Calculated properties

Crystal; Case; Theory; Remark; Result
amorphous ternary oxide containing indium and zinc in a mole ratio of 5 to 1; "O atom (neighbours In at 2.22 Å (which has 6 O), In at 2.22 Å (5 O), In at 2.25 Å (6 O), In at 2.29 Å (5 O); 2.43 Å from the defect) at an O vacancy (charge +2; the missing O was bonded to 3 In; nearest metals In at 2.3 Å, In at 2.4 Å, In at 2.4 Å, In at 3.2 Å and In at 3.5 Å), smeared by 1 eV, energy axis anchored to the peak position measured for ZnO"; r2SCAN with a full core hole; "not checked against measurements; a learned potential made the glass"; "X-ray absorption cross-section σ at O K-edge peak 1 of 3 1.28 Mb; O K-edge XANES peak height (absolute cross section, 2nd of 3 peaks) 0.61 Mb; σ_abs at the 3rd of 3 O K-edge peaks 0.65 Mb"
amorphous ternary oxide containing indium and gallium in a mole ratio of 1 to 5; "O atom (neighbours Ga at 1.88 Å (which has 5 O), Ga at 1.89 Å (5 O), Ga at 1.98 Å (4 O); 2.93 Å from the defect) at an O vacancy (charge 0; the missing O was bonded to 3 Ga; nearest metals Ga at 1.4 Å, Ga at 1.7 Å, Ga at 2.8 Å, Ga at 3.1 Å and Ga at 3.3 Å), smeared by 1 eV, energy axis anchored to the peak position measured for ZnO"; r2SCAN with a full core hole; "not checked against measurements; a learned potential made the glass; includes a lasting rearrangement of the glass"; "X-ray absorption cross-section σ at O K-edge peak 1 of 4 0.83 Mb; O K-edge XANES peak height (absolute cross section, 2nd of 4 peaks) 0.66 Mb; σ_abs at the 3rd of 4 O K-edge peaks 0.88 Mb; absolute height of the 4th of 4 oxygen K-edge XAS peaks 0.90 Mb"
amorphous In-Ga-Zn-O (In:Ga:Zn = 2:1:2); O atom (neighbours Zn at 2.09 Å (which has 4 O), In at 2.22 Å (5 O), In at 2.23 Å (5 O), In at 2.34 Å (7 O)), defect-free quenched configuration #5, spectral broadening 1 eV, measured ZnO peak used as the energy calibration standard; r2SCAN with a full core hole; "not checked against measurements; a learned potential made the glass"; "X-ray absorption cross-section σ at O K-edge peak 1 of 3 1.28 Mb; O K-edge XANES peak height (absolute cross section, 2nd of 3 peaks) 0.67 Mb; σ_abs at the 3rd of 3 O K-edge peaks 0.57 Mb"
amorphous In-Ga-Zn-O (In:Ga:Zn = 1:4:1); O atom (neighbours Ga at 1.83 Å (which has 4 O), Ga at 1.87 Å (5 O), Ga at 2.26 Å (6 O)), defect-free quenched configuration #8, spectral broadening 1 eV, measured ZnO peak used as the energy calibration standard; r2SCAN with half a core hole; "not checked against measurements; a learned potential made the glass"; "X-ray absorption cross-section σ at O K-edge peak 1 of 2 1.62 Mb; O K-edge XANES peak height (absolute cross section, 2nd of 2 peaks) 0.47 Mb"